{"formula": "a-InGaZnO (In:Ga:Zn = 2:1:3)", "case": "Zn atom (bonded to 4 O at 1.94 to 2.17 Å), no defects, quench #7", "xc": "LAK on r²SCAN geometries", "remark": "such values missed their lab check; a learned potential made the glass", "⁶⁷Zn quadrupole coupling constant (C_Q) [MHz]": 31.1}
{"formula": "amorphous indium-zinc oxide (1:1 In:Zn)", "case": "Zn atom (bonded to 5 O; to 4 O without the defect; 2.77 Å from the defect) at interstitial H (charge -1; as a hydroxyl; nearest metals Zn at 2.4 Å, Zn at 2.5 Å, Zn at 2.6 Å, Zn at 2.8 Å and In at 3.3 Å)", "xc": "HSE06 on r²SCAN geometries", "remark": "such values missed their lab check; a learned potential made the glass; it may ionize in a larger cell; metals trap two of the electrons, and in HSE06 such forms are almost never as stable as charge +1", "⁶⁷Zn quadrupole coupling constant (C_Q) [MHz]": -24.1}